formula  space group  case  theory  remark  result
rutile GeO2  P42/mnm  Cr on Ge's site, charge -1, spin 3/2, about D2h symmetry, nucleus: Ge with 6 O at 1.84 to 1.92 Å, 3.43 Å from the atom with the most spin, mean of 4 alike  PBEsol on HSE06 geometries  -  quadrupole coupling eQVzz/h of ⁷³Ge 22.5 MHz; net spin on the atom (in its Voronoi cell) 0.003 electrons
wurtzite AlN  -  Mg–Ge defect pair (Mg_Al–Ge_Al), charge -1, spin 1/2, about C1 symmetry, nucleus: Ge with 4 N at 1.90 to 2.00 Å, part of the defect and with the most spin  HSE06  this charge is never the stable one  quadrupole coupling eQVzz/h of ⁷³Ge 42.9 MHz; field-gradient asymmetry η 0.28; net spin on the atom (in its Voronoi cell) 0.279 electrons; net s spin on the atom (in its PAW sphere) 0.136 electrons; net p spin on the atom (in its PAW sphere) 0.047 electrons; net d spin on the atom (in its PAW sphere) 0.012 electrons